When Tl<sub>2</sub>Pu<sub>2</sub>HfSe<sub>6</sub> [C2/m] is calculated with r²SCAN+rVV10, the effective density of states in the valence band at 300 K is 1.9e+19 cm⁻³, the VB1–VB2 splitting in the spin channel of the VBM is 0.16 eV and the splitting between the highest spin-up and highest spin-down valence states is 0.61 eV. We ran r2SCAN on TaCo<sub>2</sub>Al<sub>5</sub> [I4/mmm] and found that its elastic constant C<sub>11</sub> is 313 GPa, its elastic constant C<sub>12</sub> is 85.8 GPa, its elastic constant C<sub>13</sub> is 97.5 GPa, its elastic constant C<sub>33</sub> is 269 GPa, its elastic constant C<sub>44</sub> is 124 GPa and its elastic constant C<sub>66</sub> is 139 GPa. When Ti2Cr4Al3C3 [C2/c] is calculated with r2SCAN, the number of electrons in occupied 3d states per Ti atom is 2.8, the normalized first moment of the occupied Ti 3d projected density of states about E<sub>F</sub> is -2.66 eV, the number of electrons in occupied 3d states per Cr atom is 5.1, the normalized first moment of the occupied Cr 3d projected density of states about E<sub>F</sub> is -2.60 eV, the number of electrons in occupied 3p states per Al atom is 2.3 and the normalized first moment of the occupied Al 3p projected density of states about E<sub>F</sub> is -3.48 eV. We ran r²SCAN+rVV10 on Rb<sub>2</sub>BaO<sub>2</sub> [P2<sub>1</sub>/c] and found that its density of states effective mass for electrons is 0.44 mₑ, its electron effective density of states (Nc) at 300 K is 7.2e+18 cm⁻³, its energy separation to the next conduction band is 0.97 eV, its effective hole mass is 13 mₑ, its effective hole mass for density of states calculations is 12 mₑ and its effective density of states in the valence band at 300 K is 1e+21 cm⁻³. We ran r2SCAN on Sc<sub>3</sub>Ni<sub>2</sub>Ga<sub>9</sub> [Immm] and found that its number of electrons in occupied 3d states per Sc atom is 1.9, its normalized first moment of the occupied Sc 3d projected density of states about E<sub>F</sub> is -2.03 eV, its number of electrons in occupied 3d states per Ni atom is 8.9, its normalized first moment of the occupied Ni 3d projected density of states about E<sub>F</sub> is -2.14 eV, its number of electrons in occupied 4s states per Ga atom is 1.0 and its normalized first moment of the occupied Ga 4s projected density of states about E<sub>F</sub> is -7.35 eV. When Sc<sub>3</sub>PdGa<sub>2</sub> [P4/mmm] is calculated with r2SCAN, the formation energy from the elements is -0.74 eV/atom. When CH<sub>8</sub>GaN [C2/c] is calculated with r²SCAN+rVV10 shifted to the HSE06 gap, the 589 nm refractive index for polarization 5° off the c-axis is 1.61, the refractive index at 589 nm for light polarized along b is 1.64 and the refractive index at 589 nm nearly normal to the bc plane is 1.67. We ran r2SCAN on RbTlSnF6 [P-31c] and found that its energy offset between the first and second valence bands is 0.18 eV.